Within GGA-PBEsol, Bi2Te3O10 in C2/c is found to have a volume of 15.9 Å³/atom.

PrAgAl3 in I4mm (+1.5% biaxial strain in the (100) plane) was studied in BEEF-vdW, where its magnetic moment per atom equals 0.47 Bohr magnetons per atom.